Calculated properties

RPBE on r²SCAN geometries gives Sb diffusion by exchange with a vacancy in NbC (space group No. 225) (on Nb's site, paired with a vacancy of Nb) (remark: not checked against measurements; the ideal crystal is unstable in this method) an Eb(solute–vacancy), with Eb > 0 for attraction of 0.06 eV.